Simulation summary

formula, space group, method, remark, result
trigonal ZrNb3Al2C2, "P3m1, no. 156", r²SCAN, -, equilibrium crystal shape (ECS) elongation 1.12; degree of flatness of the equilibrium particle shape 1; largest {hkl} Wulff area fraction 44 %; mean surface energy of the equilibrium morphology 2.20 J m⁻²; formation energy of a 5 nm nanoparticle -0.359 eV per atom; ECS sphericity 0.93
tetragonal Ta5GaSn2, "I4/mcm, no. 140", r²SCAN, -, equilibrium crystal shape (ECS) elongation 1; degree of flatness of the equilibrium particle shape 1.12; largest {hkl} Wulff area fraction 32.2 %; mean surface energy of the equilibrium morphology 1.95 J m⁻²; formation energy of a 5 nm nanoparticle 0.130 eV per atom; ECS sphericity 0.97
orthorhombic Nb2PdIn, "Pmma, no. 51", r²SCAN, -, equilibrium crystal shape (ECS) elongation 1.03; degree of flatness of the equilibrium particle shape 1.51; largest {hkl} Wulff area fraction 34 %; mean surface energy of the equilibrium morphology 1.515 J m⁻²; formation energy of a 5 nm nanoparticle -0.096 eV per atom; ECS sphericity 0.91
Cu3Ti-type Cu3Sn, -, r²SCAN, -, equilibrium crystal shape (ECS) elongation 1.12; degree of flatness of the equilibrium particle shape 1.03; largest {hkl} Wulff area fraction 27 %; mean surface energy of the equilibrium morphology 1.003 J m⁻²; formation energy of a 5 nm nanoparticle 0.144 eV per atom; ECS sphericity 0.94
calcite-type TiBO3, R-3c, r²SCAN+rVV10, -, equilibrium crystal shape (ECS) elongation 1; degree of flatness of the equilibrium particle shape 1.15; mean surface energy of the equilibrium morphology 1.238 J m⁻²; formation energy of a 5 nm nanoparticle -2.816 eV per atom; ECS sphericity 0.91
tetragonal YIr2P, "I4_1/amd, no. 141", r²SCAN, -, equilibrium crystal shape (ECS) elongation 1.12; degree of flatness of the equilibrium particle shape 1; mean surface energy of the equilibrium morphology 1.49 J m⁻²; formation energy of a 5 nm nanoparticle -0.892 eV per atom; ECS sphericity 0.93
cubic Zr3Al, "Pm-3m, no. 221", r²SCAN, -, equilibrium crystal shape (ECS) elongation 1; degree of flatness of the equilibrium particle shape 1; largest {hkl} Wulff area fraction 30 %; mean surface energy of the equilibrium morphology 1.862 J m⁻²; formation energy of a 5 nm nanoparticle -0.007 eV per atom; ECS sphericity 0.97
tetragonal La2BiN, "P4/nmm, no. 129", r²SCAN, -, equilibrium crystal shape (ECS) elongation 1; degree of flatness of the equilibrium particle shape 2.091; largest {hkl} Wulff area fraction 49 %; mean surface energy of the equilibrium morphology 0.53 J m⁻²; formation energy of a 5 nm nanoparticle -1.360 eV per atom; ECS sphericity 0.83
C16 Zr2Ni, I4/mcm, r²SCAN, -, equilibrium crystal shape (ECS) elongation 1.02; degree of flatness of the equilibrium particle shape 1; largest {hkl} Wulff area fraction 38.3 %; mean surface energy of the equilibrium morphology 1.89 J m⁻²; formation energy of a 5 nm nanoparticle -0.039 eV per atom; ECS sphericity 0.97
rhombohedral HfBr, "R-3m, no. 166", r²SCAN+rVV10, -, equilibrium crystal shape (ECS) elongation 1; degree of flatness of the equilibrium particle shape 6.41; largest {hkl} Wulff area fraction 77 %; mean surface energy of the equilibrium morphology 0.36 J m⁻²; formation energy of a 5 nm nanoparticle -0.988 eV per atom; ECS sphericity 0.55
Er5P4Se, Immm, r²SCAN, -, equilibrium crystal shape (ECS) elongation 1.02; degree of flatness of the equilibrium particle shape 1.012; mean surface energy of the equilibrium morphology 0.83 J m⁻²; formation energy of a 5 nm nanoparticle -1.792 eV per atom; ECS sphericity 0.82
rhombohedral Fe6CoGe, "R-3m, no. 166", r²SCAN, -, equilibrium crystal shape (ECS) elongation 1; degree of flatness of the equilibrium particle shape 1.07; mean surface energy of the equilibrium morphology 2.218 J m⁻²; formation energy of a 5 nm nanoparticle 0.119 eV per atom; ECS sphericity 0.97
orthorhombic Cs4TlBi3, "Pmm2, no. 25", r²SCAN+rVV10, -, equilibrium crystal shape (ECS) elongation 1; degree of flatness of the equilibrium particle shape 1.786; largest {hkl} Wulff area fraction 43 %; mean surface energy of the equilibrium morphology 0.23 J m⁻²; formation energy of a 5 nm nanoparticle -0.359 eV per atom; ECS sphericity 0.87
tetragonal Nb5Pd4P4, "I4/m, no. 87", r²SCAN, -, equilibrium crystal shape (ECS) elongation 1.18; degree of flatness of the equilibrium particle shape 1; largest {hkl} Wulff area fraction 24 %; mean surface energy of the equilibrium morphology 1.72 J m⁻²; formation energy of a 5 nm nanoparticle -0.617 eV per atom; ECS sphericity 0.95
tetragonal MgCdSe2, "P-4m2, no. 115", r²SCAN+rVV10, -, equilibrium crystal shape (ECS) elongation 1; degree of flatness of the equilibrium particle shape 1.04; largest {hkl} Wulff area fraction 63 %; mean surface energy of the equilibrium morphology 0.56 J m⁻²; formation energy of a 5 nm nanoparticle -0.961 eV per atom; ECS sphericity 0.91
tetragonal La4Bi2Te, "I-42d, no. 122", r²SCAN+rVV10, -, equilibrium crystal shape (ECS) elongation 1; degree of flatness of the equilibrium particle shape 1.03; largest {hkl} Wulff area fraction 16 %; mean surface energy of the equilibrium morphology 0.945 J m⁻²; formation energy of a 5 nm nanoparticle -1.026 eV per atom; ECS sphericity 0.98
cubic MoZn6, "Fm-3m, no. 225", r²SCAN, -, equilibrium crystal shape (ECS) elongation 1; degree of flatness of the equilibrium particle shape 1; mean surface energy of the equilibrium morphology 1.34 J m⁻²; formation energy of a 5 nm nanoparticle 0.133 eV per atom; ECS sphericity 0.92
hexagonal MgAu5, "P-62m, no. 189", r²SCAN, -, equilibrium crystal shape (ECS) elongation 1.02; degree of flatness of the equilibrium particle shape 1; largest {hkl} Wulff area fraction 25 %; mean surface energy of the equilibrium morphology 0.95 J m⁻²; formation energy of a 5 nm nanoparticle -0.129 eV per atom; ECS sphericity 0.95
In3Se2, R-3m, r²SCAN+rVV10, -, equilibrium crystal shape (ECS) elongation 1; degree of flatness of the equilibrium particle shape 1.324; largest {hkl} Wulff area fraction 35 %; mean surface energy of the equilibrium morphology 0.38 J m⁻²; formation energy of a 5 nm nanoparticle -0.401 eV per atom; ECS sphericity 0.93
CaMn(CO3)2, R-3, r²SCAN+U, -, equilibrium crystal shape (ECS) elongation 1; degree of flatness of the equilibrium particle shape 1.323; largest {hkl} Wulff area fraction 80 %; mean surface energy of the equilibrium morphology 0.54 J m⁻²; formation energy of a 5 nm nanoparticle -2.136 eV per atom; ECS sphericity 0.86
tetragonal K2SrP4O12, "I-4, no. 82", r²SCAN, with most of the surface rearranged, equilibrium crystal shape (ECS) elongation 1; degree of flatness of the equilibrium particle shape 1.27; largest {hkl} Wulff area fraction 71 %; mean surface energy of the equilibrium morphology 0.42 J m⁻²; formation energy of a 5 nm nanoparticle -2.546 eV per atom; ECS sphericity 0.89
Sc3Ru3SiP2, P-62m, r²SCAN, -, equilibrium crystal shape (ECS) elongation 1; degree of flatness of the equilibrium particle shape 1.03; mean surface energy of the equilibrium morphology 2.059 J m⁻²; formation energy of a 5 nm nanoparticle -1.018 eV per atom; ECS sphericity 0.95
orthorhombic Sc3AsS2, "Immm, no. 71", r²SCAN+rVV10, -, equilibrium crystal shape (ECS) elongation 1.02; degree of flatness of the equilibrium particle shape 1.003; mean surface energy of the equilibrium morphology 0.83 J m⁻²; formation energy of a 5 nm nanoparticle -1.845 eV per atom; ECS sphericity 0.81
triclinic RbCdGeAs2, "P-1, no. 2", r²SCAN+rVV10, -, equilibrium crystal shape (ECS) elongation 1.37; degree of flatness of the equilibrium particle shape 1.2; largest {hkl} Wulff area fraction 25 %; mean surface energy of the equilibrium morphology 0.47 J m⁻²; formation energy of a 5 nm nanoparticle -0.295 eV per atom; ECS sphericity 0.897